DFT results

According to DFT (PBE), β-Si3N4 (space group P63/m) (remark: doubtful: it includes the strain energy of another functional's geometry) has a relative total energy (Fd-3m phase taken as zero) of -143.5 meV/atom.

According to DFT (LDA), SnS$_{2}$ (space group I-42d, #122) (remark: doubtful: it includes the strain energy of another functional's geometry) has a relative total energy (Fd-3m phase taken as zero) of 132.5 meV/atom.